Computed values

crystal, space group, functional, Zr–Ga nearest-neighbor distance [Å], Zr–Bi nearest-neighbor distance [Å]
Zr6GaBi2, P-62m, r2SCAN meta-GGA, 2.72, 3.00